Within DFT-PBEsol, TiGaAl intermetallic (P4/nmm) (same cell size and shape as HfGaAl) is found to have an electrical resistivity at 300 K of 38.6 μΩ·cm.
ordered HfZn0.5Cd0.5 (P4/mmm) (same cell size and shape as Hf2ZnIn) was studied in DFT-PBEsol, where its electrical resistivity at 300 K equals 26.2 μΩ·cm.
Within DFT-r2SCAN, Ta2NiAl3 (P63/mmc) (at 5 GPa) is found to have an electrical resistivity at 300 K of 15.9 μΩ·cm.
CHf4N3 (I4/mmm) was studied in DFT-r2SCAN, where its electrical resistivity at 300 K equals 13.8 μΩ·cm.